a free-standing Hf0.5Zr0.5O2 slab (parent phase: tetragonal P42/nmc, orientation: (101), cation layers: 6) (indexed on a 3.6 × 3.6 × 5.2 Å cell, Hf and Zr in alternate planes, 1×2 cell, bare, doped with 2 La for Hf and 1 O vacancy per 90 Å² cell, dopants in the outermost cation layer at the face with the lower vacuum level before doping) was studied in r2SCAN+rVV10 (remark: not checked against measurements), where its mean effective coordination number of La equals 6.85, its mean bond length of La equals 2.452 Å, its mean Bader charge of La equals 2.17 e, its shortest distance from La to La equals 7.17 Å, its shortest distance from La to O vacancy equals 3.88 Å and its mean change in the bond vectors far from the dopants equals 0.06 Å.